We ran r2SCAN on Sc$_{4}$Sb$_{3}$Se (space group No. 65) (remark: −0.85 eV on another face) and found that its energy of adsorption of NH$_{2}$ (r²SCAN meta-GGA) is -0.33 eV.
We ran r2SCAN on the (010) surface of CoP (space group Pnma) and found that its energy of adsorption of NH$_{2}$ (r²SCAN meta-GGA) is -0.28 eV.